First-principles data

| Crystal | Symmetry | System | Functional | Remark | Formation energy [eV per atom] |
|---|---|---|---|---|---|
| Rb2SeSO5 | P1, triclinic | - | MACE-MPA-0 (machine-learned potential) | - | -1.55 |
| MnCuSe2 | P-4m2 | - | DFT-HSE06 | doubtful: it includes the strain energy of another functional's geometry | -0.49 |
| SrHfF6 | Fm-3m, cubic | started as Fm-3m | DFT-PBEsol | - | -3.86 |
| Zr2SSeTe2 | R3m, rhombohedral | - | rVV10 | - | -1.05 |
| Cd3Zn2Te5 | I-4m2 | - | DFT-PBEsol | - | -0.38 |
| Fr2RbBiH5F | I4mm, tetragonal | - | DFT-PBEsol | - | -0.43 |
| LaCoRh | Imma | - | DFT-PBEsol | not the ground state | -0.38 |
| Hg2Zn2SeTe3 | P-4m2, tetragonal | - | DFT-HSE06 | - | -0.47 |
| InGa3Al2P6 | Pmm2, orthorhombic | - | DFT-PBEsol | - | -0.42 |
| In2ZnSnN4 | Pm, monoclinic | - | WC | doubtful: it includes the strain energy of another functional's geometry | -0.01 |
| BaSiN2 | I-42d, tetragonal | - | WC | - | -1.39 |
| MoPt | P4/mmm, tetragonal | - | PET-OMat-S (machine-learned potential) | - | -0.27 |
| Ba2CaS3 | P-3m1 | - | DFT (LDA) | - | -2.22 |
| Zr3Mo3C4 | C2, monoclinic | - | optPBE-vdW | - | -0.44 |
| NbB4 | Immm, orthorhombic | - | DFT-HSE06 | - | -0.10 |
| Ni2AuCu | Cmmm | - | PET-OMat-S (machine-learned potential) | - | 0.10 |